When Nb substituting for Ti in TiSi in Cmmm (under +1.2% of biaxial strain in the (100) plane, 1 in 16) is calculated with DFT-PBEsol, the substitutional energy is 0.4 eV.